nitrogen substituting for oxygen together with added hydrogen near the amorphous HfO₂/amorphous In₂O₃ interface, within non-crystalline In₂O₃, 5.5 Å from interface no. 1 by hybrid DFT (HSE06) (remark: one site in one model; a metastable level; the glass itself may hold the carrier; the passivant doesn't stay bonded at the defect; its depth differs with its charge; this method missed its lab check) → (+1/0) charge transition level above the a-In₂O₃ VBM 1.32 eV